At the r2SCAN+U level, Li2FeO3 (C2/m) (element: O) shows a surface oxygen vacancy formation energy of 1.68 eV. According to r2SCAN+U, NaNd2FeO6 (P21) has a surface oxygen vacancy formation energy of 0.67 eV. According to r2SCAN+U, FeAuO3 (Pnma) (element: O, face: (1 0 1)) has a surface oxygen vacancy formation energy of 0.37 eV. At the r2SCAN+U level, Fe2Mo3O12 (Pbcn) (element: O) shows a surface oxygen vacancy formation energy of 3.56 eV.